tetragonal (P42/nmc) Hf0.5Zr0.5O2 with Mg on 9.38% of the cation sites and compensating vacancies on 4.69% of the O sites, stress-free, one quasi-random Zr15Hf14Mg3O61 cell by LDA (remark: the same calculation in r2SCAN+rVV10 missed its lab check) -> energy referenced to the polar Pca21 structure -32.5 meV per formula unit
non-polar orthorhombic (Pbcn) HfO2 with V on 6.25% of the cation sites and N on 3.12% of the anion sites, stress-free, one quasi-random Hf30V2O62N2 cell by LDA (remark: not checked against measurements) -> energy referenced to the polar Pca21 structure 92.3 meV per formula unit
tetragonal (P42/nmc) Hf0.5Zr0.5O2 with La on 3.12% of the cation sites, Al on 3.12% of the cation sites and compensating vacancies on 1.56% of the O sites, stress-free, one quasi-random Hf15Zr15LaAlO63 cell by PBEsol (remark: the same calculation in r2SCAN+rVV10 missed its lab check; the tetragonal cell is distorted, and is tetragonal only on average) -> energy referenced to the polar Pca21 structure 1.8 meV per formula unit
monoclinic (P21/c) Hf0.5Zr0.5O2 with Si on 9.38% of the cation sites, stress-free, one quasi-random Zr15Hf14Si3O64 cell by LDA (remark: not checked against measurements; the monoclinic phase is strongly distorted) -> energy referenced to the polar Pca21 structure -37.4 meV per formula unit
Sn-substituted Hf0.5Zr0.5O2 in the antipolar orthorhombic Pbca structure (6.25% of cation sites) with uncompensated vacancies on 3.12% of the O sublattice, stress-free, Hf15Zr15Sn2O62 SQS supercell, one configuration by LDA (remark: not checked against measurements) -> energy referenced to the polar Pca21 structure -12.6 meV per formula unit
tetragonal (P42/nmc) Hf0.5Zr0.5O2 co-doped with 3.12 at.% In and 3.12 at.% Ta (cation basis), stress-free, Hf15Zr15InTaO64 SQS supercell, one configuration by LDA (remark: the same calculation in r2SCAN+rVV10 missed its lab check) -> energy referenced to the polar Pca21 structure 41.6 meV per formula unit
antipolar orthorhombic (Pbca) Hf0.5Zr0.5O2 with Zn on 9.38% of the cation sites and compensating vacancies on 4.69% of the O sites, stress-free, one quasi-random Zr15Hf14Zn3O61 cell by r2SCAN (remark: not checked against measurements) -> energy referenced to the polar Pca21 structure -9.1 meV per formula unit
antipolar orthorhombic (Pbca) Hf0.5Zr0.5O2 with Si on 3.12% of the cation sites and uncompensated vacancies on 1.56% of the O sites, stress-free, one quasi-random Zr16Hf15SiO63 cell by PBEsol (remark: not checked against measurements) -> energy referenced to the polar Pca21 structure 8.0 meV per formula unit
(Gd,Ta)-codoped HfO2 in the non-polar Pbcn phase, with Gd on 6.25% and Ta on 6.25% of cation sites, stress-free, Hf28Gd2Ta2O64 SQS supercell, one configuration by PBEsol (remark: not checked against measurements) -> energy referenced to the polar Pca21 structure 58.3 meV per formula unit
ZrO2:Cr (6.25 cat%) in the monoclinic P21/c phase with compensating V_O on 1.56% of sites, stress-free, Zr30Cr2O63 SQS supercell, one configuration by LDA (remark: not checked against measurements) -> energy referenced to the polar Pca21 structure -36.1 meV per formula unit
antipolar orthorhombic (Pbca) HfO2 with La on 12.5% of the cation sites, Ce on 6.25% of the cation sites and compensating vacancies on 3.12% of the O sites, stress-free, one quasi-random Hf26La4Ce2O62 cell by r2SCAN (remark: not checked against measurements; the polar phase is strongly distorted) -> energy referenced to the polar Pca21 structure 7.4 meV per formula unit
orthorhombic antipolar ZrO2 (space group No. 61, Pbca) containing antimony on 18.8% of its cation sites and charge-balancing oxygen vacancies on 4.69% of its O sites, stress-free, Zr26Sb6O61 SQS supercell, one configuration by r2SCAN (remark: not checked against measurements; a more distorted form of the stress-free antipolar phase is lower) -> energy referenced to the polar Pca21 structure 29.9 meV per formula unit
gadolinium and cerium co-doped monoclinic Hf0.5Zr0.5O2 (P21/c) on 6.25% and 3.12% of cation sites respectively, with 1.56% of O sites vacant for charge compensation, stress-free, Zr15Hf14Gd2CeO63 SQS supercell, one configuration by r2SCAN (remark: not checked against measurements) -> energy referenced to the polar Pca21 structure -34.2 meV per formula unit
(Lu,Nb)-codoped HfO2 in the non-polar Pbcn phase, with Lu on 12.5% and Nb on 12.5% of cation sites, stress-free, Hf24Lu4Nb4O64 SQS supercell, one configuration by PBEsol (remark: not checked against measurements) -> energy referenced to the polar Pca21 structure 48.1 meV per formula unit
tetragonal (P42/nmc) ZrO2 with Y on 6.25% of the cation sites and compensating vacancies on 1.56% of the O sites, stress-free, one quasi-random Zr30Y2O63 cell by r2SCAN+rVV10 (remark: this method missed its lab check) -> energy referenced to the polar Pca21 structure -2.8 meV per formula unit
tetragonal (P42/nmc) Hf0.5Zr0.5O2 with S on 3.12% of the anion sites, stress-free, one quasi-random Hf16Zr16O62S2 cell by PBEsol (remark: the same calculation in r2SCAN+rVV10 missed its lab check; the tetragonal cell is distorted, and is tetragonal only on average) -> energy referenced to the polar Pca21 structure 47.6 meV per formula unit
antipolar orthorhombic (Pbca) ZrO2 with Ce on 3.12% of the cation sites, stress-free, one quasi-random Zr31CeO64 cell by r2SCAN+rVV10 (remark: not checked against measurements) -> energy referenced to the polar Pca21 structure -12.4 meV per formula unit
antipolar Pbca ZrO2 with a cation-site La fraction of 6.25% and O-site vacancy fractions of 1.56% compensating plus 1.56% uncompensated, stress-free, Zr30La2O62 SQS supercell, one configuration by r2SCAN (remark: not checked against measurements) -> energy referenced to the polar Pca21 structure -5.0 meV per formula unit
Hf0.5Zr0.5O2:Gd (18.8 cat%) in the monoclinic P21/c phase with compensating V_O on 4.69% of sites, stress-free, Hf13Zr13Gd6O61 SQS supercell, one configuration by r2SCAN+rVV10 (remark: not checked against measurements; the polar phase is strongly distorted; a more distorted form of the stress-free polar phase is lower) -> energy referenced to the polar Pca21 structure -5.4 meV per formula unit
antipolar orthorhombic (Pbca) Hf0.5Zr0.5O2 with La on 12.5% of the cation sites, Si on 6.25% of the cation sites and compensating vacancies on 3.12% of the O sites, stress-free, one quasi-random Hf13Zr13La4Si2O62 cell by PBEsol (remark: not checked against measurements) -> energy referenced to the polar Pca21 structure -0.2 meV per formula unit
ZrO2:Cd (6.25 cat%) in the monoclinic P21/c phase with compensating V_O on 3.12% of sites, stress-free, Zr30Cd2O62 SQS supercell, one configuration by r2SCAN (remark: not checked against measurements) -> energy referenced to the polar Pca21 structure -41.2 meV per formula unit
HfO2 in the tetragonal P42/nmc structure with Sc replacing 6.25% of the cations and F replacing 3.12% of the anions, stress-free, Hf30Sc2O62F2 SQS supercell, one configuration by LDA (remark: the same calculation in r2SCAN+rVV10 missed its lab check) -> energy referenced to the polar Pca21 structure 67.4 meV per formula unit
(Al, Si)-codoped Hf0.5Zr0.5O2 in the antipolar Pbca structure (6.25% and 3.12% cation substitution, respectively, with compensating vacancies at 1.56% of O sites), stress-free, Zr15Hf14Al2SiO63 SQS supercell, one configuration by r2SCAN (remark: not checked against measurements; the polar phase is strongly distorted) -> energy referenced to the polar Pca21 structure 13.6 meV per formula unit
tetragonal P42/nmc phase of Hf0.5Zr0.5O2 with La (3.12% of cation sites) and Y (3.12% of cation sites), charge-balanced by vacancies on 1.56% of the O sublattice, stress-free, Hf15Zr15LaYO63 SQS supercell, one configuration by LDA (remark: the same calculation in r2SCAN+rVV10 missed its lab check; the tetragonal cell is distorted, and is tetragonal only on average) -> energy referenced to the polar Pca21 structure 9.5 meV per formula unit